Within PBEsol, Nb1 Os1 Te4 (space group Pmn21) (r2SCAN-relaxed structure, a < b < c) (remark: without dispersion, so weakly bound layers or chains may lie too far apart) is found to have a product of bulk resistivity and electron mean free path for current along a, with constant mean free path of 28.8 ×10⁻¹⁶ Ω m², a b-axis ρ₀λ figure of merit in the constant-mean-free-path approximation of 99.3 ×10⁻¹⁶ Ω m², a product of bulk resistivity and electron mean free path for current along c, with constant mean free path of 158 ×10⁻¹⁶ Ω m² and a resistivity scaling figure of merit ρλ (constant-λ approximation, from orientation-averaged σ) of 58.7 ×10⁻¹⁶ Ω m².
Within B2GP-PLYP-D3(BJ)//ωB97X-D3(BJ), the gas-phase dissociative ionization e⁻ + Al(iPr) → Al + iPr⁺ + 2 e⁻ (remark: not checked against measurements) is found to have a thermodynamic threshold (T = 0 K) of 9.85 eV.
Within rev-vdW-DF2, CH3NH(ads) → CH3N(ads) + H(ads) on CoAl(110) with mixed Al/Co termination (remark: this method missed its lab check) is found to have an activation barrier relative to the adsorbed reactant of 0.42 eV.
Within r²SCAN+rVV10, polar orthorhombic (Pca21) Hf0.5Zr0.5O2 with Y on 6.25% of the cation sites and Ta on 6.25% of the cation sites ((001) film at +2% biaxial strain, one quasi-random Hf14Zr14Y2Ta2O64 cell) is found to have an average dynamical charge of Y, Born (transverse) of 4.00 e, an average dynamical charge of Hf, Born (transverse) of 5.25 e, an average dynamical charge of Zr, Born (transverse) of 5.33 e, an average dynamical charge of Ta, Born (transverse) of 6.21 e and an average dynamical charge of O, Born (transverse) of -2.63 e.